Within DFT (r2SCAN), an O atom (bonded to 2 In and 1 Ga; 3.41 Å from the defect) at an O vacancy holding one H (charge +1; as H on metal; the missing O was bonded to 3 In; nearest metals In at 2.0 Å, In at 2.2 Å, In at 2.3 Å, Ga at 3.2 Å and Zn at 3.6 Å) in reduced-density amorphous InGaZnO₄ (ρ = 4.75 g cm⁻³) (remark: such values missed their lab check; a learned potential made the glass) is found to have a quadrupole coupling C_Q of ¹⁷O of 5.44 MHz and a field-gradient asymmetry η of 0.61.